* barium metavanadate [C222]: r2SCAN + SOC valence-band spin splitting 0.00 meV, SOC-induced conduction-band spin splitting 0.00 meV
* ordered Sr0.5Ca0.5CeAs2 [P2/m]: r2SCAN + SOC valence-band spin splitting 0.00 meV, linear-in-k valence-band spin-splitting parameter 0.00 eV Å, SOC-induced conduction-band spin splitting 0.00 meV, conduction-band spin-splitting coefficient α 0.00 eV Å
* Ba3S4I2 [C2/c]: r2SCAN + SOC valence-band spin splitting 0.00 meV, linear-in-k valence-band spin-splitting parameter 0.00 eV Å, SOC-induced conduction-band spin splitting 0.00 meV, conduction-band spin-splitting coefficient α 0.00 eV Å
* Sr4Zr4O11 [P1]: r2SCAN + SOC valence-band spin splitting 6 meV, SOC-induced conduction-band spin splitting 28 meV, conduction-band spin-splitting coefficient α 0.20 eV Å